Al2InP3 [Cc] by HSE -> magnetic moment 0.00 Bohr magnetons per atom
Cu8TiSi3S12 [P1] by B3LYP -> magnetic moment 0.00 Bohr magnetons per atom
Mn3Cs4Cl10 [I4/mmm] by r2SCAN+U+rVV10 -> magnetic moment 0.00 Bohr magnetons per atom
WTa3 [Immm] by r²SCAN -> magnetic moment 0.00 Bohr magnetons per atom
BiLuO4 [P4212] by B3LYP -> magnetic moment 0.00 Bohr magnetons per atom
Cr3GaMg2S8 [R-3m] by r²SCAN -> magnetic moment 0.00 Bohr magnetons per atom
NaB3H8 [Pmmn] by r2SCAN+rVV10 -> magnetic moment 0.00 Bohr magnetons per atom
In4Mg6Sr [P-6m2] by r2SCAN+rVV10 -> magnetic moment 0.00 Bohr magnetons per atom
K4Be3O5 [C2/c] by r²SCAN -> magnetic moment 0.00 Bohr magnetons per atom
IrY4Si3 [Pmm2] by r²SCAN (remark: the magnetic order is undecided) -> magnetic moment 0.05 Bohr magnetons per atom
TiRh7Mn6La2O24 [P1] by HSE -> magnetic moment 0.03 Bohr magnetons per atom
MnTi2O4 [I41/a] by r2SCAN+U+rVV10 (remark: the magnetic order is undecided) -> magnetic moment 0.43 Bohr magnetons per atom